First-principles data

Formula & Space group & System & Theory & Remark & Formation energy [eV] \\
\hline
Al₃NAsSb & Cm, no. 8 & neutral V_N center (site 1 of 2), 36-atom cell, from the pure elements & DFT (PBEsol) & - & 2.13 \\
Mg2Au4CuSn & R-3m & neutral Mg vacancy, 32-atom cell, from the pure elements & DFT (r2SCAN) & - & 0.89 \\
MnRuFeAl & R3m, no. 160 & neutral Fe_Mn center, 32-atom cell, from the pure elements & hybrid DFT (HSE06) & doubtful: it includes the strain energy of another functional's geometry & -0.87 \\
CuZnF5 & C2/c & neutral F vacancy (site 1 of 3), 28-atom cell, from the pure elements & r²SCAN+D4 & not the ground state; doubtful: it includes the strain energy of another functional's geometry & 2.05 \\
YFe2GeP & I4mm & neutral Fe-on-P antisite, 25-atom cell, from the pure elements & vdW-DF-cx & doubtful: it includes the strain energy of another functional's geometry & 3.41 \\
Ga3AlN3As & Pm & neutral Ga vacancy (site 1 of 6), 32-atom cell, from the pure elements & DFT (PBEsol) & - & 1.43 \\
Pb₈S₃SeTe₄ & R3̄m, no. 166 & neutral Se_S center, 32-atom cell, from the pure elements & DFT (r2SCAN) & - & -0.03 \\
In₅GaSe₆ & P3m1, no. 156 & neutral Ga_In center (site 4 of 5), 36-atom cell, from the pure elements & PET-OMAD-S+D3(BJ) (machine-learned potential) & - & -0.12 \\
PtPd9Au2 & P4/mmm & neutral Pd vacancy (site 3 of 4), 24-atom cell, from the pure elements & TM & doubtful: it includes the strain energy of another functional's geometry & 1.57 \\
CsC2O2 & C2/m & neutral Cs interstitial, 40-atom cell, from the pure elements & WC & doubtful: it includes the strain energy of another functional's geometry & 0.54 \\
Ga₂PbBr₆ & R3, no. 146 & neutral Cuᵢ center, 36-atom cell, from the pure elements & HSE06+D3(BJ) & doubtful: it includes the strain energy of another functional's geometry & 2.45 \\
TiSnSe₂Te₂ & P2/m, no. 10 & neutral Snᵢ center, 24-atom cell, from the pure elements & HSE06+D3(BJ) & doubtful: it includes the strain energy of another functional's geometry & -0.45 \\
La₂HfO₅ & C2/c, no. 15 & neutral Hfᵢ center, 48-atom cell, from the pure elements & r²SCAN+D3(BJ) & - & 4.15 \\
LaNi₂Al₃ & P6/mmm, no. 191 & neutral Al_Ni center, 54-atom cell, from the pure elements & PET-OMat-S (machine-learned potential) & - & 0.55 \\
Pt₄Cu₃Sn & I4/mmm, no. 139 & neutral V_Cu center (next to 4 Cu and 8 Pt), 32-atom cell, from the pure elements & hybrid DFT (HSE06) & doubtful: it includes the strain energy of another functional's geometry & 1.57 \\
SrScAs & P4/nmm, no. 129 & neutral V_As center, 48-atom cell, from the pure elements & DFT (PBEsol) & - & 3.87 \\